With r2SCAN, we obtain for a complex of Al substituting for Si and P substituting for C in 4H-SiC [No. 186] (most favourable atomic arrangement for each defect charge) (remark: not checked against measurements) a lowest eigenvalue of the elastic dipole tensor in charge state 0 (positive for lattice expansion) of 18.1 eV, a middle principal value of the elastic dipole tensor Pij at q = 0 (positive = expands the crystal) of 22.4 eV and a largest principal value of the elastic dipole tensor in charge state 0 (positive for lattice expansion) of 22.4 eV.
With DD-r2SCAN, we obtain for a complex of a Ga antisite on the As site and Zn substituting for Ga in gallium arsenide GaAs (most favourable atomic arrangement for each defect charge) a lowest eigenvalue of the elastic dipole tensor in charge state -1, with the Fermi level at the VBM (positive for lattice expansion) of -3.4 eV, a second-largest principal value of the elastic dipole tensor Pij at q = -1 with the Fermi level at the valence band edge (positive sign for expansion) of 6.2 eV and a maximum eigenvalue of the elastic dipole tensor Pij for q = -1 and EF = E_VBM (positive = expansive) of 6.2 eV.
Calculations on a complex of N substituting for O and Y substituting for Al in corundum (Al2O3) (most favourable atomic arrangement for each defect charge) with r2SCAN (remark: the pair may not be bound; not checked against measurements) yield a lowest eigenvalue of the elastic dipole tensor in charge state -1, with the Fermi level at the VBM (positive for lattice expansion) of 13.5 eV, a second-largest principal value of the elastic dipole tensor Pij at q = -1 with the Fermi level at the valence band edge (positive sign for expansion) of 32.7 eV and a maximum eigenvalue of the elastic dipole tensor Pij for q = -1 and EF = E_VBM (positive = expansive) of 34.4 eV.
With HSE06, we obtain for a beryllium divacancy in wurtzite BeO [No. 186] (most favourable atomic arrangement for each defect charge) (remark: not checked against measurements) a lowest eigenvalue of the elastic dipole tensor in charge state 0 (positive for lattice expansion) of 1.4 eV, a middle principal value of the elastic dipole tensor Pij at q = 0 (positive = expands the crystal) of 7.8 eV and a largest principal value of the elastic dipole tensor in charge state 0 (positive for lattice expansion) of 12.2 eV.